r²SCAN predicts that Fe2Pd8Te (iron palladium telluride) [C2/m] has a stiffness coefficient c11 of 223 GPa, a stiffness coefficient c12 of 135 GPa, a stiffness coefficient c13 of 115 GPa, a stiffness coefficient c22 of 196 GPa, a stiffness coefficient c23 of 138 GPa and a stiffness coefficient c33 of 209 GPa.